CdZnO2 (I41/amd), lattice fixed to that of MgZnO2 / r²SCAN / calculated band gap 0.86 eV
KAg3Br4 (Pm-3m) / HSE06@PBE / calculated band gap 2.07 eV
rock-salt SrO (Fm-3m) / GW (G₀W₀@PBEsol) / calculated band gap 4.90 eV [experiment: band gap = 5.8 eV]
layered LiRhO2 (R-3m) / GGA-PBE / calculated band gap 1.30 eV